[DFT (r2SCAN)] MgPt2In4 (space group R-3m): elastic constant (C11) = 104 GPa, elastic constant (C12) = 57.4 GPa, elastic constant (C13) = 48.8 GPa, elastic constant (C33) = 118 GPa, elastic constant (C44) = 21.3 GPa, elastic constant (C14) = -6.6 GPa
[DFT (r2SCAN)] Zn2BaSi2 (space group I4/mmm): elastic constant (C11) = 121 GPa, elastic constant (C12) = 36.8 GPa, elastic constant (C13) = 43.2 GPa, elastic constant (C33) = 122 GPa, elastic constant (C44) = 61.5 GPa, elastic constant (C66) = 52.0 GPa
[DFT (r2SCAN)] RhFeLaGe2 (space group I-4m2): elastic constant (C11) = 175 GPa, elastic constant (C12) = 74.6 GPa, elastic constant (C13) = 90.0 GPa, elastic constant (C33) = 142 GPa, elastic constant (C44) = 58.5 GPa, elastic constant (C66) = 27.4 GPa
[DFT (r2SCAN)] Mg2La5 (space group C2/m): elastic constant (C44) = 28.9 GPa, elastic constant (C55) = 17.4 GPa, elastic constant (C66) = 26.1 GPa, elastic constant (C15) = 7.5 GPa, elastic constant (C25) = -0.2 GPa, elastic constant (C35) = -7.5 GPa
[DFT (r2SCAN)] La2Pd5Ag (space group I4/mmm): elastic constant (C11) = 171 GPa, elastic constant (C12) = 75.8 GPa, elastic constant (C13) = 84.3 GPa, elastic constant (C33) = 173 GPa, elastic constant (C44) = 46.6 GPa, elastic constant (C66) = 44.0 GPa
[DFT (r2SCAN)] Ga3Au2Pd (space group Pmc21): elastic constant (C11) = 147 GPa, elastic constant (C12) = 99.0 GPa, elastic constant (C13) = 117 GPa, elastic constant (C22) = 185 GPa, elastic constant (C23) = 78.3 GPa, elastic constant (C33) = 148 GPa
[r2SCAN+U] MgFeVP4O14 (space group P1): elastic constant (C11) = 112 GPa, elastic constant (C12) = 37.6 GPa, elastic constant (C13) = 36.5 GPa, elastic constant (C22) = 132 GPa, elastic constant (C23) = 42.3 GPa, elastic constant (C33) = 119 GPa
[DFT (r2SCAN)] diaspore (AlO2H): elastic constant (C44) = 99.6 GPa, elastic constant (C55) = 121 GPa, elastic constant (C66) = 132 GPa
[DFT (r2SCAN)] Zn3In2O6 (space group P21/m): elastic constant (C46) = -5.7 GPa
[DFT (r2SCAN)] GaIn3Pt2Sc2 (space group Cm): elastic constant (C11) = 180 GPa, elastic constant (C12) = 77.6 GPa, elastic constant (C13) = 81.0 GPa, elastic constant (C22) = 162 GPa, elastic constant (C23) = 109 GPa, elastic constant (C33) = 128 GPa
[r2SCAN+rVV10] La8P3Te3S (space group R-3m): elastic constant (C11) = 110 GPa, elastic constant (C12) = 33.1 GPa, elastic constant (C13) = 48.0 GPa, elastic constant (C33) = 90.0 GPa, elastic constant (C44) = 48.6 GPa, elastic constant (C14) = -21.0 GPa
[DFT (r2SCAN)] MgZr6Zn (space group P4/mmm): elastic constant (C11) = 130 GPa, elastic constant (C12) = 66.7 GPa, elastic constant (C13) = 65.0 GPa, elastic constant (C33) = 133 GPa, elastic constant (C44) = 55.1 GPa, elastic constant (C66) = 54.5 GPa
[r2SCAN+rVV10] C14H15NO3S (space group P21): elastic constant (C44) = 7.3 GPa, elastic constant (C55) = 5.9 GPa, elastic constant (C66) = 4.5 GPa, elastic constant (C15) = 1.6 GPa, elastic constant (C25) = 0.2 GPa, elastic constant (C35) = -1.6 GPa
[DFT (r2SCAN)] Ta2PtC (space group R-3m): elastic constant (C11) = 364 GPa, elastic constant (C12) = 212 GPa, elastic constant (C13) = 201 GPa, elastic constant (C33) = 471 GPa, elastic constant (C44) = 107 GPa, elastic constant (C14) = 49.5 GPa
[r2SCAN+U] MgCrF4 (space group C2/c): elastic constant (C44) = 35.4 GPa, elastic constant (C55) = 57.7 GPa, elastic constant (C66) = 23.9 GPa, elastic constant (C15) = -1.8 GPa, elastic constant (C25) = 4.2 GPa, elastic constant (C35) = 18.3 GPa
[DFT (r2SCAN)] Sc3Hf2NbN6 (space group C2/m): elastic constant (C46) = 20.7 GPa